Simulation summary

r2SCAN run on molybdenum-tantalum glass (58 at.% Mo and 42 at.% Ta) (remark: a learned potential made the glass) finished: Young's modulus = 129.671 GPa
r2SCAN run on monoclinic Ba3SrIr2O9 (space group C2/c, monoclinic) finished: quadrupole coupling size (Ir) = 427 MHz, highest NQR line (Ir) = 214 MHz
r2SCAN run on tetragonal CdZnSi2As4 (space group I-4, tetragonal) finished: hole polaron mass = 0.35 m_e
r²SCAN+rVV10 run on Cs3KAu2As2 (space group Pm) finished: field gradient Vzz (Au) = -53.6 ×10²¹ V/m², field gradient's asymmetry (Au) = 0.01
r2SCAN run on orthorhombic Pd2AuBi2 (space group Immm, orthorhombic) finished: field gradient Vzz (Au) = 15.0 ×10²¹ V/m², field gradient's asymmetry (Au) = 0.09
r²SCAN with HSE06 band edges run on monoclinic Zn2WO4 (space group C2/c, monoclinic), lithium atom occupying a zinc lattice site (Li_Zn), under the most favorable growth conditions for the defect finished: formation energy with Fermi level at valence band top (charge +1) = -0.10 eV
r2SCAN run on hexagonal AuNbS2 (space group P6_3/mmc, hexagonal) finished: field gradient Vzz (Au) = -40.7 ×10²¹ V/m², field gradient's asymmetry (Au) = 0.00, quadrupole coupling size (Au) = 538 MHz, highest NQR line (Au) = 269 MHz
r²SCAN+U run on orthorhombic RbEuI3 (space group Cmcm, orthorhombic) finished: Curie Weiss temperature = -0.43 K
r²SCAN+U shifted to the HSE06 gap run on monoclinic Ba2ZnFe2F14 (space group Pc, monoclinic) finished: refractive index at long wavelengths = 1.80, electronic permittivity = 3.27, refractive index at 589 nm = 1.60, birefringence at long wavelengths = 0.396, birefringence at 589 nm = 0.234, onset of direct absorption at 1 per μm = 1.80 eV
r2SCAN run on cubic Ba4Cu (space group Pm-3m, cubic) finished: plasma frequency = 1.15 eV, rms Fermi velocity = 2.72 ×10⁵ m/s, resistivity times mean free path = 110 ×10⁻¹⁶ Ω m²
r²SCAN+rVV10 with HSE06 band edges run on film of CuAlO2(10-10) (P6_3/mmc) on PbSe(111) (Fm-3m) (remark: this method missed its lab check) finished: conduction offset (film less substrate) = 1.44 eV
r2SCAN run on VN on InGaP2(110) finished: interface energy = 1.44 J/m²
r²SCAN+U on a learned potential's paths run on hexagonal perovskite barium nickelate, oxygen vacancy hopping, ion charge: -2, path: the easiest that leads in all three directions finished: migration barrier in all three directions = 2.22 eV
G0W0 and the Wannier-Mott model, for the lowest exciton, which may be dark or indirect run on γ-copper(I) bromide, single point on the r2SCAN geometry (remark: with the binding by the Wannier–Mott model) finished: calculated optical gap = 2.37 eV; vs expt.: band gap = 2.94 eV (298 K)
r²SCAN+rVV10 run on monoclinic IrAsTe4 (space group P2/m, monoclinic) finished: field gradient Vzz (Ir) = 5.13 ×10²¹ V/m², field gradient's asymmetry (Ir) = 0.91, quadrupole coupling size (Ir) = 101 MHz, highest NQR line (Ir) = 57.2 MHz
r2SCAN run on PtSnO4 (space group I41md) finished: hole polaron mass = 3.5 m_e
r2SCAN run on orthorhombic LaY2Mg3RhIr2 (space group Amm2, orthorhombic) finished: field gradient Vzz (Ir) = 15.3 ×10²¹ V/m², field gradient's asymmetry (Ir) = 0.78, quadrupole coupling size (Ir) = 302 MHz, highest NQR line (Ir) = 166 MHz
r2SCAN run on tetragonal TiPd2 (space group I4/mmm, tetragonal), neutral titanium vacancy (V_Ti), Ti-rich finished: unrelaxed formation energy = 3.56 eV
r2SCAN run on tetragonal LaAuN (space group P4/nmm, tetragonal) finished: field gradient Vzz (Au) = -26.3 ×10²¹ V/m², field gradient's asymmetry (Au) = 0.00
r2SCAN run on monoclinic Ba8Pd2PtAu (space group P2/m, monoclinic) finished: field gradient Vzz (Pt) = 3.75 ×10²¹ V/m², field gradient's asymmetry (Pt) = 0.43
r2SCAN run on Cs2Rb3IrO6 (space group C2/m) finished: states at Fermi level with spin-orbit coupling = 0.27 per eV per atom
r2SCAN run on hexagonal Mg6AgAu (space group P-6m2, hexagonal), Mössbauer hyperfine parameters of 197Au finished: quadrupole splitting (Au) = -0.64 mm/s, field gradient Vzz (Au) = -6.05 ×10²¹ V/m², field gradient's asymmetry (Au) = 0.00
r2SCAN run on monoclinic Y2IrGeSi (space group C2/m, monoclinic) finished: field gradient Vzz (Ir) = 13.4 ×10²¹ V/m², field gradient's asymmetry (Ir) = 0.34, quadrupole coupling size (Ir) = 265 MHz, highest NQR line (Ir) = 135 MHz
r²SCAN+rVV10 run on NaAg2VF8 (space group Pm) finished: calculated band gap = 0.8 eV
r²SCAN with HSE06 band edges run on Ba3ZnNb2O9 (space group P-3m1), Nb on Zn's site (remark: further charges may be stable) finished: emission width at 300 K (hole capture at charge +2) = 0.63 eV
r²SCAN+U run on rhombohedral NiOsF6 (space group R-3, rhombohedral) finished: field gradient Vzz (Os) = 44.0 ×10²¹ V/m², field gradient's asymmetry (Os) = 0.08
r²SCAN with HSE06 band edges run on ZnInGaO4 (space group R3m), Hf on Ga's site, in the growth that favours it most (remark: further charges may be stable) finished: formation energy with Fermi level at valence band top (charge +1) = -1.91 eV, formation energy with Fermi level at valence band top (charge 0) = 1.07 eV
r²SCAN with spin–orbit coupling run on orthorhombic CrBAsO (space group Pmc2_1, orthorhombic) finished: magnetic anisotropy constant = 0.092 MJ/m³, magnetic anisotropy energy = 0.028 meV per magnetic atom
r²SCAN with spin–orbit coupling run on monoclinic Ni2Ir (space group C2/m, monoclinic) finished: orbital moments (spins along [0.45 0 1], Ir) = 0.075 μB, orbital moments (spins along [−0.26 0 1], Ir) = 0.097 μB
r2SCAN run on tetragonal Hf2Pt2GaSb (space group I-42d, tetragonal) finished: hole polaron mass = 0.73 m_e
r2SCAN run on monoclinic Sr5RhAu2 (space group C2/c, monoclinic) finished: field gradient Vzz (Au) = -7.82 ×10²¹ V/m², field gradient's asymmetry (Au) = 0.60, quadrupole coupling size (Au) = 103 MHz, highest NQR line (Au) = 54.8 MHz
r²SCAN with HSE06 band edges run on monoclinic aluminum niobate, niobium-on-aluminum antisite defect (Nb_Al), under the most favorable growth conditions for the defect finished: formation energy with Fermi level in mid gap = -1.43 eV